Simulation summary

At the r2SCAN+rVV10 level, BiInNbTe5 (P1) shows a volume of 33 Å³/atom.
At the r2SCAN meta-GGA level, TiNbSn2 (Pm) shows an energy of formation of -0.3 eV/atom.